rutile TiO2 (P42/mnm), Al on Ti's site next to F on O's site, charge -1, spin 1/2, about C1 symmetry, nucleus: Ti with 6 O at 1.88 to 2.06 Å, 2.89 Å from the atom with the most spin by r2SCAN on HSE06 geometries (remark: hardly checked against measurements for such a metal; much of the isotropic part may be the PAW potential's error; the orbital term is left out, and may be large; in a test radical the isotropic part was over 25% off the all-electron value) -> A_iso(⁴⁷Ti) 0.46 MHz